alpha-Al2O3 (R-3c), Ga on Al's site next to Zn on Al's site, charge +1, spin 1, about C1 symmetry by PBEsol on HSE06 geometries (remark: HSE06, which gave the structure, may spread the hole too far) → integrated spin density summed over all Al sites -0.01 electrons, integrated spin density summed over all Ga sites 0.00 electrons, integrated spin density summed over all O sites 1.82 electrons, integrated spin density summed over all Zn sites 0.19 electrons